KTaAs2 (space group No. 166)
functional: r2SCAN meta-GGA
shear modulus: 32 GPa
Young modulus: 80 GPa

Cu2ZnSiTe3S (space group Cm)
functional: r2SCAN meta-GGA
shear modulus: 30 GPa
Young modulus: 77 GPa

LiTl5Ag4S10 (space group I-4)
functional: r2SCAN+rVV10
shear modulus: 12 GPa
Young modulus: 34 GPa

La4Zn2O (space group No. 139)
functional: r2SCAN meta-GGA
shear modulus: 22 GPa
Young modulus: 60 GPa

Fe8TiO14 (space group R3)
functional: r2SCAN+U
shear modulus: 87 GPa
Young modulus: 229 GPa

TaNiPd2 (space group No. 139)
functional: DFT-LDA
shear modulus: 108 GPa
Young modulus: 284 GPa

HfNi7 (space group No. 225)
functional: r2SCAN meta-GGA
shear modulus: 87 GPa
Young modulus: 227 GPa

MgPt2Ga (space group No. 139)
functional: r2SCAN meta-GGA
shear modulus: 65 GPa
Young modulus: 173 GPa

Li3Zn4In2AlS10 (space group No. 1)
functional: r2SCAN+rVV10
shear modulus: 25 GPa
Young modulus: 65 GPa

Rb3BO3 (space group R-3c)
functional: r2SCAN meta-GGA
shear modulus: 11 GPa
Young modulus: 29 GPa

Pb2Ac2O7 (space group Imma)
functional: r2SCAN+rVV10
shear modulus: 57 GPa
Young modulus: 151 GPa

KNaAl2Te2Se2 (space group No. 15)
functional: r2SCAN+rVV10
shear modulus: 8 GPa
Young modulus: 20 GPa